We ran DFT (r2SCAN) on VGe2 (vanadium digermanide) in #180 and found that its magnetization M is 0.1 μB/atom.
We ran r²SCANh on Ba3O12SrV2W2 in #148 and found that its maximum local moment m_max is 1.86 Bohr magnetons, its volume magnetization μ0M is 0.00 T and its E(lowest non-FM order) − E(FM) is -134 meV per magnetic atom.
We ran DFT-PBEsol on Co2Rh in #62 and found that its maximum local moment m_max is 1.83 Bohr magnetons, its volume magnetization μ0M is 1.36 T, its abs(P(EF)) is 23 % and its E(lowest non-FM order) − E(FM) is 78 meV per magnetic atom.
When In18As15S4 in R3 is calculated with r²SCAN+rVV10, the density is 5.27 g/cc, the energy above the convex hull of competing phases is 26 meV/atom, the cohesive energy is 3.27 eV atom⁻¹ and the N(EF) is 0.14 per eV per atom.
We ran r²SCAN+rVV10 on CsFeTe2 in I-4m2 and found that its theoretical band-gap energy is 0.3 eV.
We ran DFT (r2SCAN) on ordered ScGa0.5Al0.5 in #225 and found that its rigidity modulus is 40 GPa and its modulus of elasticity is 104 GPa.
We ran DFT (r2SCAN) on PmScSiO5 in P212121 and found that its density is 5.04 g/cc and its energy above the convex hull of competing phases is 46 meV/atom.
When Ge2MoN4 in #194 is calculated with DFT (r2SCAN), the theoretical smallest direct gap is 1.77 eV.
We ran DFT (r2SCAN) on the (100) surface of Ba4FMn2O10SbSc in #109 and found that its surface energy γ is 1.2 J/m2.
When In4LaY in #51 is calculated with DFT (r2SCAN), the theoretical band-gap energy is 0.0 eV.
When KSbSr in #216 is calculated with hybrid DFT (HSE06), the theoretical smallest direct gap is 2.17 eV.
We ran DFT (r2SCAN) on Al2F11HK2Mg2O in #19 and found that its rigidity modulus is 36 GPa and its modulus of elasticity is 85 GPa.
We ran DFT (r2SCAN) on NiTiW2 in #129 and found that its cell volume per atom is 15 Å³/atom.
We ran DFT (r2SCAN) on AlC2Mn3 in #194 and found that its bulk elastic modulus is 178 GPa.
We ran r²SCAN+U on ErNi2ScO5 in Cmcm and found that its ΔEf is -2.7 eV atom⁻¹.
When PbPo3Sr3Te in #221 is calculated with r²SCAN+rVV10, the cell volume per atom is 38 Å³/atom.